{"compound": "reaction MoCp2Cl2(g) + 2 CH3CH(CH3)OH(g) → Mo(s) + 2 CpH(g) + 2 CH3C(CH3)O(g) + 2 HCl(g)", "method": "r2SCAN+rVV10//rev-vdW-DF2", "remark": "this method missed its lab check, putting depositions too far uphill", "reaction energy (electronic) [eV]": 3.08, "reaction free energy at 200 °C with each gas at 1 bar [eV]": 0.21, "reaction free energy at 300 °C with each gas at 1 bar [eV]": -0.29, "reaction free energy at 400 °C with each gas at 1 bar [eV]": -0.79}
{"compound": "a (100) superlattice of anatase TiO2 and SnO2", "system": "2 and 1 cation planes in turn, stress-free, space group Imma, the ideal anatase cell's axes, single domain at 0 K and fixed strain", "method": "DFT-LDA", "remark": "the same calculation in r2SCAN+rVV10 missed its lab check", "average static permittivity ⟨εs⟩": 34.0, "static k value (out of plane)": 33.7, "a-axis static dielectric constant": 33.7, "static κ along the b axis": 48.6, "static εr along c": 19.6}